Computed values

Compound	Case	Theory	Core-level Ru 3d5/2 binding energy (from the Fermi level, calibrated to one measured line) [eV]	Core-level Ru 3d5/2 binding-energy shift (relative to the substrate's own line) [eV]
Ru(0001) surface with a 1/4 ML p(2×2) oxygen adlayer in hcp hollow sites	surface Ru atom (bonded to O and 9 Ru, and to C of the adsorbate; 1.1 Å below the adsorbate-free surface's top heavy atom; one of 2 alike) beside intact adsorbed C2H2, at a coverage of 0.99/nm²	PBEsol ΔSCF on r2SCAN+rVV10 geometries	280.10	0.11